DFT results

We ran PBE0-D3(BJ)/SMD//B3LYP-D4 on the aqueous cleavage of the Si-O bond of Si(OH)3-OAl(OH)2(H2O) (a cluster model of a silicate of Al) by water (helped by H3PO4) (3 further explicit waters, etchant at 1 mol/L, an alternative to the lowest path found, associative path) (remark: this method missed its lab check; the metal has fewer neighbors than in many solids, so may react far more easily than its film; the metal may hold too few waters; forms with a further bridge, which can be much lower, were left out) and found that its Δ‡G at 25 °C (greatest increase from the reactants or any preceding local minimum) is 84.3 kJ mol⁻¹. We ran LC-ωPBE-D3(BJ)/SMD//B3LYP-D4 on the oxidation of the Si–H bond in the SiGe cluster model SiH(GeH$_{3}$)$_{2}$–H by H$_{2}$O$_{2}$ in aqueous solution (microsolvated by 3 additional H2O, c(etchant) = 1 mol/L, oxidation in multiple steps) (remark: this method missed its lab check) and found that its Δ‡G at 25 °C (greatest increase from the reactants or any preceding local minimum) is 166.0 kJ mol⁻¹ and its log10(k$_{Eyring}$/s⁻¹) per bond at 25 °C with 1 mol/L etchant is -16.3. When HF-promoted Si–O hydrolysis in water of Si(OSiH$_{3}$)$_{2}$(CH$_{3}$)-OSiH$_{3}$ (a cluster model of low-k organosilicate glass) (3 additional explicit waters, etchant concentration 1 mol/L, associative mechanism, alternative to the lowest-energy path located) is calculated with ωB97M-V/SMD//B3LYP-D4 (remark: this method missed its lab check), the Δ‡G at 25 °C (greatest increase from the reactants or any preceding local minimum) is 106.6 kJ mol⁻¹. When aqueous-phase scission of the yttrium–oxygen bond in Y(OH)F(H$_{2}$O)-OY(OH)$_{2}$(H$_{2}$O) (a molecular model for Y$_{2}$O$_{3}$) by the F⁻ ion (+3 explicit H₂O, c(etchant) = 1 mol/L, metal first coordinates the entering group, alternative to the most favorable path found) is calculated with ωB97M-V/C-PCM//B3LYP-D4 (remark: this method missed its lab check; the metal has fewer neighbors than in many solids, so may react far more easily than its film; the metal may hold too few waters; ωB97M-V's barriers on metals are below measured ones; forms with a further bridge, which can be much lower, were left out), the Δ‡G at 25 °C (greatest increase from the reactants or any preceding local minimum) is 64.0 kJ mol⁻¹.